Calculated properties

MgZnSe2 (P3m1) / LDA / average electron effective mass: 0.13 m0
cubic BaSnO3, P = 20 GPa / PW91 / average electron effective mass: 0.23 m0; vs lab value: BaSnO3 (cubic perovskite, Pm-3m): electron mass = 0.36 m_e (film, 7.6e+20 carriers per cm³, heavily n-type doped, nonparabolic band)